Simulation summary

clean (111) surface of iridium, band of the Hf-N stretch of N bonded to two C and Hf (mixed with the rock of CH3 bonded to N; one mode per cell) at the reacting site after the step Hf(NMe2)4 → Hf(NMe2)3* + NMe2*, simulation cell of 1.0 nm²
functional: rev-vdW-DF2
remark: not checked against measurements; the product may have lower forms
IR band intensity per simulation cell (electric field along the surface normal): 5.7 km/mol

clean TiN(100) surface, surface Ti atom (bonded to H and 5 N, and to B of the adsorbate; 0.1 Å below the adsorbate-free surface's top heavy atom; one of 2 alike) beside intact adsorbed BH3, areal coverage of 0.86 per square nanometer
functional: RPBE ΔSCF on r2SCAN+rVV10 geometries
remark: its lab check passed, but had no case like this
Ti 2p3/2 core-level shift with respect to the substrate line: 0.07 eV